## zinc-blende AlP in F-43m
r2SCAN results
D_calc: 2.34 g/cm3
formation energy with respect to competing phases: -589 meV per atom
cohesive energy of the solid: 4.24 eV/atom
experiment: density = 2.42 g/cm³, cohesive energy = 4.26 eV per atom

## PtCdSi in P4/nmm, #129
r2SCAN results
D_calc: 10.04 g/cm3
formation energy with respect to competing phases: -14 meV per atom
cohesive energy of the solid: 4.28 eV/atom
N(EF): 0.33 per eV per atom

## Pt3Bi4Te2 in P21
PBEsol results
D_calc: 12.45 g/cm3
formation energy with respect to competing phases: 2 meV per atom
N(EF): 0.47 per eV per atom

## NaNi6Ge4 in P-6m2, #187
r2SCAN results
D_calc: 7.59 g/cm3
formation energy with respect to competing phases: 8 meV per atom
cohesive energy of the solid: 4.30 eV/atom
N(EF): 0.36 per eV per atom

## Y5CuPb3 in P63/mcm, #193
r2SCAN+rVV10 results
D_calc: 7.81 g/cm3
formation energy with respect to competing phases: 22 meV per atom
cohesive energy of the solid: 4.57 eV/atom
N(EF): 0.65 per eV per atom

## Th2Si3 in P6/mmm, #191
r2SCAN results
D_calc: 7.83 g/cm3
formation energy with respect to competing phases: 19 meV per atom
cohesive energy of the solid: 5.84 eV/atom
N(EF): 0.45 per eV per atom

## zinc-blende GeSi
r2SCAN results
D_calc: 3.92 g/cm3
formation energy with respect to competing phases: 14 meV per atom
cohesive energy of the solid: 4.26 eV/atom

## La4Pb3 in I-43d, #220
r2SCAN results
D_calc: 7.98 g/cm3
formation energy with respect to competing phases: -33 meV per atom
cohesive energy of the solid: 4.30 eV/atom
N(EF): 0.05 per eV per atom